Computed values

crystal, symmetry, system, theory, remark, result
low quartz (silicon(IV) oxide), -, "interstitial Li next to Si-site Ga, charge +1, spin 1/2, about C1 symmetry, nucleus: Ga with 4 O at 1.74 to 1.93 Å and 1 Li at 2.63 Å, part of the defect, 1.93 Å from the atom with the most spin", DD-PBE0 on HSE06 geometries, "HSE06, which gave the structure, may spread the hole too far; the isotropic part lacks core polarization", A_iso(⁶⁹Ga) -58.8 MHz; anisotropic part (A∥ − a_iso)/2 of the ⁶⁹Ga hyperfine interaction -1.36 MHz
SiH₂Cl₂* on Mo₃Si(110) (Si-terminated) with 5.9 I per nm² pre-adsorbed, -, supercell area of 1.35 nm², rev-vdW-DF2, this method missed its lab check on clean surfaces; an adsorbed state may be short-lived, chemisorption or physisorption energy (negative if bound) -0.26 eV
"aqueous conversion of [Ru(C6H4O2)2(OH)(H2O)]²⁻ (octahedral, doublet, ligand bound by 4 phenolic O) to [Ru(C6H4O2)2(OH)]²⁻ (square pyramidal, quartet, ligand bound by 4 phenolic O)", -, "balanced by liquid water; ligand, in any protonation state: catecholate", LC-ωPBE-D3(BJ)/SMD//B3LYP-D4 with no outer waters, not checked against measurements, standard Gibbs energy difference (products − reactants) at 25 °C 49.2 kJ/mol
a-InGaO (In:Ga = 1:1), -, "O atom (bonded to 2 In and 1 Ga; 2.71 Å from the defect) at an O vacancy (charge +2; the missing O was bonded to 3 In and 1 Ga; nearest metals In at 2.4 Å, In at 2.5 Å, Ga at 2.7 Å, In at 2.7 Å and Ga at 3.2 Å)", DFT-r2SCAN, such values missed their lab check; a learned potential made the glass; the structure isn't a minimum in HSE06, NQCC C_Q for ¹⁷O 4.09 MHz; quadrupolar asymmetry parameter η_Q 0.04
monoclinic zirconium oxide, P2₁/c, "O-site F next to Zr-site Al, charge +1, spin 1/2, on the O site with 3 Zr at a mean 2.09 Å, about C1 symmetry, nucleus: O with 4 Zr at 2.15 to 2.32 Å, 2.55 Å from the atom with the most spin", r2SCAN on HSE06 geometries, "a lower, rearranged state exists", eQV_zz/h at the ¹⁷O nucleus -0.90 MHz; net spin within the atom's Voronoi cell 0.024 electrons
IrCl(CO)₃ adsorbed on Si-terminated IrSi(011) (axes b < a < c) precovered with 7.6 Si per nm², -, supercell area of 1.57 nm², optB88-vdW//rev-vdW-DF2, the same calculation in rev-vdW-DF2 missed its lab check on clean surfaces; an adsorbed state may be short-lived; it may split as it lands, chemisorption or physisorption energy (negative if bound) -2.93 eV; ΔΔE_ads vs. clean surface (positive = weaker binding) -0.05 eV
α-Al2O3, R-3c, "Rh on Al's site, charge +1, spin 1/2, about C1 symmetry, nucleus: Al with 6 O at 1.82 to 2.05 Å, 2.7 Å from the atom with the most spin", PBEsol on HSE06 geometries, -, ²⁷Al C_Q 6.32 MHz; net spin within the atom's Voronoi cell 0.003 electrons
"rhodium (111) surface, bare before adsorption, with 5.4 × 10¹⁴ S atoms/cm² adsorbed", -, 0.75 nm² supercell, r2SCAN+rVV10, r2SCAN+rVV10's magnetism here may be an artefact, number of broken back bonds per cell 0